compound  symmetry  system  method  remark  result
diamond (C)  -  substitutional Mg atom neighboring a substitutional As atom, charge 0, spin 1/2, about C3v symmetry, nucleus: C with 4 C at 1.53 to 1.54 Å, 6.1 Å from the atom with the most spin, mean of 3 alike  DD-PBE0 on HSE06 geometries  -  isotropic ¹³C hyperfine coupling a 6.99 MHz; axial ¹³C hyperfine coupling b (A∥ = a + 2b) 0.76 MHz; net spin on the atom (in its Voronoi cell) 0.005 electrons
4H-SiC  P63mc  Ga on Si's site next to vanadium (V, which isn't a vacancy) on Si's site, 4H polytype, charge -1, spin 1/2, on the hexagonal site of Si and the quasi-cubic site of Si, about Cs symmetry, nucleus: C with 3 Si at 1.87 Å and 1 V at 1.97 Å, 1.97 Å from the atom with the most spin, mean of 2 alike  r2SCAN on HSE06 geometries  in a test radical the isotropic part was over 25% off the all-electron value  isotropic ¹³C hyperfine coupling a -15.1 MHz; axial ¹³C hyperfine coupling b (A∥ = a + 2b) 0.82 MHz